We ran HSE06 ΔSCF on r2SCAN+rVV10 geometries on a Si atom (in Cl5Si2; bonded to 2 Cl and Si, and to 3 O of the surface) of reacted Si2Cl6 (split into Cl5Si2 (on Al and O) and Cl (on Al)) on bare α-Al2O3(0001) (coverage 0.73 per nm²) (remark: not checked against measurements; other products may be lower) and found that its Si 2p3/2 core-electron binding energy shift (ΔCEBE) relative to Si bound to 3 Cl and Si in an isolated Si₂Cl₆ molecule is -1.32 eV.
We ran r2SCAN ΔSCF on r2SCAN+rVV10 geometries on a Si atom (in H8NSi3; bonded to 3 H and N; Si-N 1.70 Å) of reacted trisilylamine (split into H8NSi3 (on Si) and H (on Si)) on bare Si(100), with buckled dimers (p(2×2)) (coverage 0.85 per nm²) (remark: not checked against measurements; other products may be lower) and found that its Si 2p3/2 photoelectron binding-energy shift ΔE_b, taking Si bonded to 3 H and N in gaseous SiH₃(NSi₂H₆) as zero is -0.55 eV, its initial-state part of the Si 2p3/2 shift (relative to Si bonded to 3 H and N in gaseous SiH3(NSi2H6)) is 1.71 eV and its final-state (screening) part of the Si 2p3/2 shift (relative to Si bonded to 3 H and N in gaseous SiH3(NSi2H6)) is -2.26 eV.
When a Si atom (in H3O3Si; bonded to 2 H and O, and to O of the surface) of the adsorbed product of the step O-SiH3* + O3 → O-SiH2(OOOH)* (earlier: SiH3(NiPr2) binds at O-H and loses NiPr2 as HNiPr2) on α-cristobalite SiO₂(101) surface with 4.9 single silanol groups per nm² (coverage 0.61 per nm²) is calculated with r2SCAN ΔSCF on r2SCAN+rVV10 geometries (remark: not checked against measurements; the product may have lower forms), the Si 2p3/2 photoelectron binding-energy shift ΔE_b, taking Si bonded to 3 H and N in gaseous SiH₃(NiPr₂) as zero is 1.41 eV, the initial-state part of the Si 2p3/2 shift (relative to Si bonded to 3 H and N in gaseous SiH3(NiPr2)) is 1.69 eV and the final-state (screening) part of the Si 2p3/2 shift (relative to Si bonded to 3 H and N in gaseous SiH3(NiPr2)) is -0.28 eV.
We ran HSE06 ΔSCF on r2SCAN+rVV10 geometries on a Si atom (in ClH2Si; bonded to 2 H and Cl, and to O of the surface) of reacted SiH2Cl2 (split into ClH2Si (on O and Zn) and Cl (on Ga)) on clean amorphous InGaZnO₄ surface (coverage 0.86 per nm²) (remark: not checked against measurements; one small patch, and a learned potential made the glass; other products may be lower) and found that its Si 2p3/2 core-level shift (CLS) referenced to Si with 2 H and 2 Cl neighbors in the free SiH₂Cl₂ molecule is -0.71 eV.
When a Si atom (in ClSi; bonded to Cl, and to 2 Ru of the surface) of reacted SiH2Cl2 (split into ClSi (on Ru), 2 × H (on Ru) and Cl (on Al and Ru)) on bare (110) face of RuAl (coverage 1.00 per nm²) is calculated with RPBE ΔSCF on r2SCAN+rVV10 geometries (remark: not checked against measurements; other products may be lower), the ΔBE(Si 2p3/2) vs. Si bonded to 2 H and 2 Cl in SiH₂Cl₂(g) after adding Φ of the adsorbate-free surface is -4.32 eV.
When a Si atom (bonded to 4 Cl) of intact adsorbed SiCl4 on Ir(111)-(2×2) with 0.25 ML of O in fcc sites (coverage 0.98 per nm²) is calculated with r2SCAN ΔSCF on r2SCAN+rVV10 geometries (remark: not checked against measurements; at best metastable, as a reacted form is lower), the ΔBE(Si 2p3/2) vs. Si bonded to 4 Cl in gas-phase SiCl₄, after adding the work function Φ of the adsorbate-free surface is -1.23 eV, the initial-state (IS) shift of the Si 2p3/2 core-electron binding energy from that of Si attached to 4 Cl in gaseous SiCl₄, corrected by adding the adsorbate-free surface's work function is 0.74 eV and the Si 2p3/2 binding-energy shift due to final-state effects, relative to silicon bonded to 4 chlorine atoms in gaseous SiCl₄, after adding the work function of the surface without adsorbates is -1.97 eV.
When a Si atom (in C3H9Si; bonded to 3 C, and to O of the surface) of reacted SiMe3Cl (split into C3H9Si (on O) and Cl (on Hf)) on hydroxylated monoclinic HfO2(-111), with 2.3 terminal OH and 2.3 bridging OH per nm² (coverage 0.76 per nm²) is calculated with HSE06 ΔSCF on r2SCAN+rVV10 geometries (remark: not checked against measurements; other products may be lower), the Si 2p3/2 binding energy shift relative to Si bonded to 3 C and one Cl in gas-phase SiMe3Cl is -0.64 eV.
We ran r2SCAN ΔSCF on r2SCAN+rVV10 geometries on a Si atom (in ClSi; bonded to Cl, and to 4 Mo of the surface; one of 2 alike) of reacted Si2Cl6 (split into 2 × ClSi (on Mo) and 4 × Cl (on Mo)) on pristine Mo(110) (coverage 0.89 per nm²) (remark: not checked against measurements; other products may be lower) and found that its work-function-corrected Si 2p3/2 BE shift (adsorbate-free surface Φ added) relative to Si bonded to 3 Cl and Si in gas-phase Si₂Cl₆ is -5.15 eV, its initial-state contribution to the Si 2p3/2 core-level shift relative to Si bonded to 3 Cl and Si in gas-phase Si₂Cl₆ (work function of the adsorbate-free surface added) is -2.05 eV and its final-state relaxation component of the Si 2p3/2 chemical shift referenced to Si bonded to 3 Cl and Si in the free Si₂Cl₆ molecule after adding the work function of the surface without the adsorbate is -3.10 eV.
We ran PBEsol ΔSCF on r2SCAN+rVV10 geometries on a Si atom (bonded to 3 Cl and Si, and to O and Ru of the surface) of intact adsorbed Si2Cl6 on O-precovered Ru(0001) (0.25 ML, hcp sites, 2×2) (coverage 0.99 per nm²) (remark: not checked against measurements; at best metastable, as a reacted form is lower) and found that its work-function-corrected Si 2p3/2 BE shift (adsorbate-free surface Φ added) relative to Si bonded to 3 Cl and Si in gas-phase Si₂Cl₆ is -2.42 eV.
When a Si atom (bonded to N and 3 C) of intact adsorbed SiMe3(NMe2) on bare W(110) (coverage 0.88 per nm²) is calculated with RPBE ΔSCF on r2SCAN+rVV10 geometries (remark: not checked against measurements), the core-level Si 2p3/2 binding-energy shift (relative to Si bonded to N and 3 C in gaseous SiMe3(NMe2), after adding the adsorbate-free surface's work function) is 0.17 eV.
When a Si atom (bonded to 3 O and C) of intact adsorbed Si(nPr)(OMe)3 on pristine Cu(111) (coverage 0.67 per nm²) is calculated with r2SCAN ΔSCF on r2SCAN+rVV10 geometries (remark: not checked against measurements), the core-level Si 2p3/2 binding-energy shift (relative to Si bonded to 3 O and C in gaseous Si(nPr)(OMe)3, after adding the adsorbate-free surface's work function) is 0.12 eV, the initial-state part of the Si 2p3/2 shift (relative to Si bonded to 3 O and C in gaseous Si(nPr)(OMe)3, after adding the adsorbate-free surface's work function) is 1.79 eV and the final-state (screening) part of the Si 2p3/2 shift (relative to Si bonded to 3 O and C in gaseous Si(nPr)(OMe)3, after adding the adsorbate-free surface's work function) is -1.67 eV.
We ran PBEsol ΔSCF on r2SCAN+rVV10 geometries on a Si atom (in CH3Cl2Si; bonded to C and 2 Cl, and to Rh of the surface) of reacted SiMeCl3 (split into CH3Cl2Si (on Rh) and Cl (on Rh)) on pristine Rh(111) (coverage 1.01 per nm²) (remark: not checked against measurements; other products may be lower) and found that its core-level Si 2p3/2 binding-energy shift (relative to Si bonded to C and 3 Cl in gaseous SiMeCl3, after adding the adsorbate-free surface's work function) is -2.84 eV.
We ran r2SCAN ΔSCF on r2SCAN+rVV10 geometries on a Si atom (in Cl5Si2; bonded to 3 Cl and Si) of the adsorbed product of the step N-H* + Si2Cl6 → N-Si(SiCl3)Cl2* + HCl (SiCl3 = trichlorosilyl) on β-Si₃N₄(0001) termination carrying 6.0 NH₂ + 6.0 NH per nm² (coverage 0.67 per nm²) (remark: not checked against measurements; the product may have lower forms) and found that its Si 2p3/2 core-electron binding energy shift (ΔCEBE) relative to Si bound to 3 Cl and Si in an isolated Si₂Cl₆ molecule is -1.76 eV, its initial-state Si 2p3/2 CLS vs. Si with 3 Cl and one Si as nearest neighbors in Si₂Cl₆ vapor is -0.92 eV and its Si 2p3/2 final-state shift vs. Si with 3 Cl and one Si as nearest neighbors in Si₂Cl₆ vapor is -0.84 eV.
We ran r2SCAN ΔSCF on r2SCAN+rVV10 geometries on a Si atom (in C3H9Si; bonded to 3 C, and to O of the surface) of the adsorbed product of the step SiMe3(NMe2) → SiMe3* + NMe2* on TiO₂(110) (rutile, clean surface) (coverage 0.87 per nm²) (remark: not checked against measurements; the product may have lower forms) and found that its Si 2p3/2 core-electron binding energy shift (ΔCEBE) from Si attached to N and 3 C in an isolated Me3SiNMe2 molecule is 0.50 eV, its initial-state part of the Si 2p3/2 shift (relative to Si bonded to N and 3 C in gaseous SiMe3(NMe2)) is 1.64 eV and its final-state (screening) part of the Si 2p3/2 shift (relative to Si bonded to N and 3 C in gaseous SiMe3(NMe2)) is -1.14 eV.
When a Si atom (in C3H9Si; bonded to 3 C, and to O of the surface) of reacted SiMe3Cl (split into C3H9Si (on O) and Cl (on Zr)) on hydroxylated (-111) surface of monoclinic ZrO₂ with 4.5 bridging OH groups per nm² (coverage 0.75 per nm²) is calculated with HSE06 ΔSCF on r2SCAN+rVV10 geometries (remark: not checked against measurements; other products may be lower), the Si 2p3/2 binding energy shift relative to Si bonded to 3 C and one Cl in gas-phase SiMe3Cl is -0.90 eV.
We ran r2SCAN ΔSCF on r2SCAN+rVV10 geometries on a Si atom (in Cl5Si2; bonded to 2 Cl and Si, and to N of the surface) of reacted Si2Cl6 (split into Cl5H2NSi2 (with NH2 from the slab, with no bond to the surface) and Cl (on Al)) on NH₂/NH₃-terminated AlN(0001) (3:1, one adsorbate on each top Al atom) (coverage 1.00 per nm²) (remark: not checked against measurements; the slab has an unscreened polarization field; other products may be lower) and found that its Si 2p3/2 core-electron binding energy shift (ΔCEBE) relative to Si bound to 3 Cl and Si in an isolated Si₂Cl₆ molecule is -2.42 eV, its initial-state Si 2p3/2 CLS vs. Si with 3 Cl and one Si as nearest neighbors in Si₂Cl₆ vapor is -1.69 eV and its Si 2p3/2 final-state shift vs. Si with 3 Cl and one Si as nearest neighbors in Si₂Cl₆ vapor is -0.73 eV.
When a Si atom (in Cl2Si2; bonded to Cl and Si, and to 2 Si and 2 Ti of the surface; one of 2 alike) of reacted Si2Cl6 (split into Cl2Si2 (on Si and Ti), 3 × Cl (on Ti) and Cl (on Si and Ti)) on bare C54-TiSi2(001) (coverage 0.64 per nm²) is calculated with PBEsol ΔSCF on r2SCAN+rVV10 geometries (remark: not checked against measurements; the thin slab distorts; the surface is metastable, as it has a lower form; other products may be lower), the work-function-corrected Si 2p3/2 BE shift (adsorbate-free surface Φ added) relative to Si bonded to 3 Cl and Si in gas-phase Si₂Cl₆ is -5.29 eV.
We ran r2SCAN ΔSCF on r2SCAN+rVV10 geometries on a Si atom (bonded to 4 Cl, and to Si of the surface) of intact adsorbed SiCl4 on pristine NiSi(010) in the Pnma setting with b as the smallest lattice parameter (coverage 0.89 per nm²) (remark: not checked against measurements; the thin slab distorts; the surface is metastable, as it has a lower form; at best metastable, as a reacted form is lower) and found that its ΔBE(Si 2p3/2) vs. Si bonded to 4 Cl in gas-phase SiCl₄, after adding the work function Φ of the adsorbate-free surface is -3.52 eV, its initial-state (IS) shift of the Si 2p3/2 core-electron binding energy from that of Si attached to 4 Cl in gaseous SiCl₄, corrected by adding the adsorbate-free surface's work function is -0.55 eV and its Si 2p3/2 binding-energy shift due to final-state effects, relative to silicon bonded to 4 chlorine atoms in gaseous SiCl₄, after adding the work function of the surface without adsorbates is -2.97 eV.
We ran PBEsol ΔSCF on r2SCAN+rVV10 geometries on a Si atom (in C3H9Si; bonded to 3 C, and to O of the surface) of the adsorbed product of the step O-H* + SiMe3(NMe2) → O-SiMe3* + HNMe2 on OH/H₂O-terminated GaN(0001) (3:1, one adsorbate on each top Ga atom) (coverage 0.95 per nm²) (remark: not checked against measurements; the slab has an unscreened polarization field; the surface is metastable, as it has a lower form; the product may have lower forms) and found that its Si 2p3/2 core-electron binding energy shift (ΔCEBE) from Si attached to N and 3 C in an isolated Me3SiNMe2 molecule is -0.63 eV.
When a Si atom (in ClH2Si; bonded to 2 H and Cl, and to Ta of the surface) of reacted SiH2Cl2 (split into ClH2Si (on Ta) and Cl (on Ta)) on clean, distorted cubic TaN(100) surface (coverage 0.65 per nm²) is calculated with RPBE ΔSCF on r2SCAN+rVV10 geometries (remark: not checked against measurements; the thin slab distorts; the surface is metastable, as it has a lower form; the slab is probably too thin, so it may be 0.4 eV off; other products may be lower), the ΔBE(Si 2p3/2) vs. Si bonded to 2 H and 2 Cl in SiH₂Cl₂(g) after adding Φ of the adsorbate-free surface is -5.01 eV.
We ran RPBE ΔSCF on r2SCAN+rVV10 geometries on a Si atom (in Cl3Si; bonded to 3 Cl, and to Al of the surface) of reacted SiCl4 (split into Cl3Si (on Al) and Cl (on Al)) on pristine Al(111) (coverage 0.91 per nm²) (remark: not checked against measurements; other products may be lower) and found that its ΔBE(Si 2p3/2) vs. Si bonded to 4 Cl in gas-phase SiCl₄, after adding the work function Φ of the adsorbate-free surface is -4.35 eV.
We ran PBEsol ΔSCF on r2SCAN+rVV10 geometries on a Si atom (bonded to O and 3 C) of intact adsorbed SiMe3(OMe) on bare NiAl(110) (coverage 1.08 per nm²) (remark: not checked against measurements; the hole is probably overscreened in this small cell) and found that its core-level Si 2p3/2 binding-energy shift (relative to Si bonded to O and 3 C in gaseous SiMe3(OMe), after adding the adsorbate-free surface's work function) is 0.19 eV.
When a Si atom (bonded to 4 F, and to N of the surface) of intact adsorbed SiF4 on bare (100) face of TiN (coverage 0.86 per nm²) is calculated with RPBE ΔSCF on r2SCAN+rVV10 geometries (remark: not checked against measurements), the ΔBE(Si 2p3/2) vs. Si bonded to 4 F in gas-phase SiF₄, after adding the work function Φ of the adsorbate-free surface is -5.09 eV.